Computed values

PBE predicts that the (0001) face of ilmenite ZnSnO3 (19.1 Å film) has a VBM depth below vacuum of 6.86 eV.
LDA gives a 2D sheet of HfPtSSe3 (space group Pm) (2 layers) (remark: doubtful) a VBM depth below vacuum of 5.44 eV.
LDA predicts that a (110) film of PbSnTe2 (about 10 Å thick ({100} on the underlying cubic axes)) has a VBM depth below vacuum of 4.31 eV.
PBEsol predicts that the (110) surface of zinc-blende AlP (space group F-43m) (3.9 Å film) has a VBM depth below vacuum of 6.05 eV.
PBE predicts that an In-for-Cd substitution in a sheet of CdBr2 (1 in 12) has a VBM depth below vacuum of 5.34 eV.
rev-vdW-DF2 gives a 2D sheet of GeBi2Te4 (space group R-3m) (2 layers) a VBM depth below vacuum of 5.05 eV.
LDA gives the (100) surface of HfO2 (space group P42/nmc) (8.8 Å film) a VBM depth below vacuum of 5.38 eV.
PBE gives a 2D sheet of AlN a VBM depth below vacuum of 5.32 eV.